crystal, symmetry, system, theory, result
monoclinic KNa₃Ca₂Si₂S₈, "P2, No. 3", temperature: 300, r2SCAN meta-GGA, "maximum directional lattice thermal conductivity at 300 K from the Boltzmann transport equation with r2SCAN 1.03 W m-1 K-1; isotopically pure average lattice thermal conductivity at 300 K (r2SCAN, BTE) 0.80 W m-1 K-1; four-phonon scattering fraction for heat-carrying modes at 300 K from the Boltzmann transport equation with r2SCAN 26.6 %; r2SCAN BTE mean free path Λ50 at 50% thermal conductivity accumulation at 300 K 5.7 nm; lattice thermal conductivity κa at 300 K from r2SCAN BTE calculations 1.03 W m-1 K-1; r2SCAN lattice thermal conductivity κL in the b direction at 300 K from the phonon Boltzmann equation 0.48 W m-1 K-1"
tetragonal TlAlGeSiO₆(101) surface, "I4₁/a, No. 88", -, r2SCAN meta-GGA, surface energy per unit area 1.16 J m-2
TiNb6MoC8, Fm-3m, spin-orbit: if heavy, anisotropic Eliashberg theory in r2SCAN, "Tc (anisotropic Eliashberg, r2SCAN, any SOC correction included) 11.4 K"
rhombohedral Ba₃Lu₂YInO₉, "R3, No. 146", -, r2SCAN meta-GGA, modulus of rigidity 55 GPa; tensile modulus 142 GPa